Computed values

| formula | system | theory | remark | result |
|---|---|---|---|---|
| YAG (Al5Y3O12) | Fe replacing Y (Fe(Y)) | r2SCAN with HSE06 band edges | such peaks were too low in GaN; this method missed its lab check on levels | emission peak if radiative (hole capture at charge -1) 2.51 eV |
| HfO2 | knocked-on hafnium atom, monoclinic baddeleyite, a < b < c, β = 99°, bonded to 7 O, 192-atom supercell at 0 K, recoil about 3° off a bond axis, pointing away from that neighbour, 16° from pointing at a bonded neighbour, 68° from the c axis, impact parameter 0.6 Å to the O atom 2.1 Å ahead, single trajectory at 61.6 eV recoil energy | HSE06 on r2SCAN geometries | not checked against measurements | energy stored in the relaxed damage 9.45 eV |